{"compound": "CoHfPd", "space_group": "I4mm", "method": "PET-OMat-S (machine-learned potential)", "volume per atom [A^3/atom]": 15.7}
{"compound": "AgAu2In2Pt", "space_group": "R3m", "system": "at a pressure of 3 GPa", "method": "r2SCAN", "volume per atom [A^3/atom]": 20.6}
{"compound": "CdS2Se3Zn4", "space_group": "Imm2", "system": "-2% (100) biaxial strain", "method": "PET-OMat-S (machine-learned potential)", "volume per atom [A^3/atom]": 22.8}
{"compound": "Ta2Cd", "space_group": "I4/mmm", "method": "r²SCAN+SOC", "volume per atom [A^3/atom]": 18.9}